Computed values

formula, system, functional, remark, intrinsic coercive field from the path's steepest slope (forward) [MV/cm], intrinsic coercive field from the path's steepest slope (backward) [MV/cm]
polar orthorhombic (Pca21) ZrO2, "(001) thin film, -3% biaxial misfit strain, collective polarization reversal passing through the tetragonal structure", DFT (PBEsol), the same calculation in r2SCAN+rVV10 missed its lab check; real films switch at far lower fields, 11.7, 11.7